hexagonal NbTa2N3 [P-6] was studied in SevenNet-l3i5 (machine-learned potential), where its shear modulus (VRH average) equals 126.5 GPa, its E_Hill equals 327.7 GPa, its elastic modulus C11 equals 392.9 GPa, its elastic modulus C12 equals 226.6 GPa, its elastic modulus C13 equals 153.0 GPa and its elastic modulus C33 equals 549.7 GPa.

orthorhombic AlGaO3 [Pnma] was studied in MACE-MPA-0 (machine-learned potential), where its E_form equals -2.49 eV atom⁻¹.

orthorhombic MoNb [Cmmm] was studied in DFT (PBE) (remark: without LO-TO splitting), where its highest Γ-point phonon frequency equals 241 1/cm.

HfNbC2 [P4/mmm] was studied in DFT (PBEsol), where its a equals 3.201 Å, its cell length c equals 4.516 Å, its density equals 10.60 g cm⁻³, its mean nearest-neighbour distance equals 2.258 Å, its minimum first-shell distance around Hf equals 2.258 Å and its maximum first-shell bond length around hafnium equals 2.263 Å.

Within DFT (PBE), GaInO3 [R3c] (-1.5% biaxial strain in the (0001) plane) is found to have a strain-induced change in total energy of 6.280 meV/atom and an average in-plane normal stress (+ tensile, − compressive) of -5.657 GPa.

SnZnO2 [R3m] was studied in DFT (PBE), where its lowest zone-center optical phonon frequency (negative if imaginary) equals 42.14 1/cm.

Within PET-MAD-S 1.6 (machine-learned potential), monoclinic TiCu2MgO4 [C2/m] (+2% biaxial strain in the (100) plane) is found to have a volume per atom of 11.7 Å³ per atom.

tetragonal MoTa2C3 [I4/mmm] was studied in PET-OMat-S (machine-learned potential), where its E_form equals -0.39 eV atom⁻¹.

triclinic Cd4S2TeSe [P1] was studied in DFT-LDA, where its CBM effective mass equals 0.06 m_e.

Within PET-OMat-S (machine-learned potential), monoclinic BiCo2AuO4 [C2/m] is found to have a lowest zone-center optical phonon frequency (negative if imaginary) of 54.17 1/cm.

rhombohedral NdLaH6 [R-3m] (-2% uniaxial strain along [11-20]) was studied in DFT (PBE), where its cell length c equals 18.96 Å, its density equals 5.930 g cm⁻³, its mean nearest-neighbour distance equals 2.334 Å, its minimum first-shell distance around H equals 2.323 Å, its maximum first-shell bond length around hydrogen equals 2.767 Å and its mean transverse normal strain equals 0.565 %.

tetragonal OsTaBi2O8 [I-4] was studied in revPBE, where its density of states N(E) averaged over approximately EF ± 0.4 eV equals 0.235 states/eV per atom, its spin polarisation near the Fermi level equals -33.65 % and its largest local magnetic moment (spin contribution) equals 0.492 μB.

Within TPSS, rhombohedral Al5P3As2 [R3m] is found to have a calculated direct band gap of 2.437 eV.

trigonal Zr3CN2 [P-3m1] (+2% biaxial strain in the (0001) plane) was studied in LAK, where its density of states N(E) averaged over approximately EF ± 0.2 eV equals 0.286 states/eV per atom.

Na2ClI [R-3m] was studied in DFT-LDA, where its E_form equals -1.72 eV atom⁻¹.

Within GW (G0W0 from PBE), tetragonal barium aluminum niobate [P4/mmm] is found to have a calculated direct band gap of 2.319 eV.

cubic ZrHfBa2O6 [Fm-3m] was studied in DFT (PBEsol), where its volume per atom equals 14.5 Å³ per atom.

Within DFT (PBEsol), orthorhombic FeTeSe [Pmn2_1] is found to have an elastic-constant Debye temperature TD of 417.1 K.

Within SevenNet-0 (machine-learned potential), tetragonal Nb2Ta2CN3 [P4/mmm] (at 8 GPa) is found to have a volume per atom of 10.7 Å³ per atom.

Within PET-OMat-S (machine-learned potential), tetragonal lithium manganese phosphate [I-4] is found to have a total energy with respect to the Pnma structure of 16.31 meV/atom.

Within DFT (r2SCAN), cubic rubidium hexafluorostannate [Fm-3m] is found to have a density of 4.065 g cm⁻³, a mean nearest-neighbour distance of 2.224 Å, an a of 8.705 Å and a mean distance between the F site and its first-shell neighbors of 1.979 Å.

tetragonal Pd2BaPGe [P4mm] was studied in SCAN, where its density of states N(E) averaged over approximately EF ± 0.2 eV equals 0.341 states/eV per atom.

Within DFT (PBEsol), Y2Sc3In2N7 [R3m] (-1% biaxial strain in the (0001) plane) is found to have a directionally averaged hole effective mass (harmonic mean) of 0.419 m_e, a strain-induced change in total energy of 3.478 meV/atom and an average in-plane normal stress (+ tensile, − compressive) of -4.350 GPa.

trigonal V2SSe2 [P-3m1] (at 3 GPa) was studied in DFT-LDA, where its density of states N(E) averaged over approximately EF ± 0.2 eV equals 0.747 states/eV per atom and its largest local magnetic moment (spin contribution) equals 0.000 μB.